{"compound": "PdCu2Li2", "space_group": "R-3m", "method": "r²SCAN", "DOS near EF (about ±0.2 eV) [states/eV per atom]": 0.246}
{"compound": "ZrSnO4", "space_group": "Pmm2", "method": "AM05", "remark": "doubtful: it includes the strain energy of another functional's geometry", "ΔEf [eV atom⁻¹]": -2.46}
{"compound": "TiMoHfO9", "space_group": "P4mm", "method": "SevenNet-l3i5 (machine-learned potential)", "remark": "doubtful: it relaxed to a cell whose proportions differ from the given one's by over 8%", "softest optical mode frequency at q = 0 (negative if unstable) [1/cm]": -137.6}
{"compound": "LaCo", "space_group": "P6_3/mmc", "system": "+0.5% (0001) biaxial strain", "method": "PBEsol+SOC", "calculated band-gap energy [eV]": 0.00}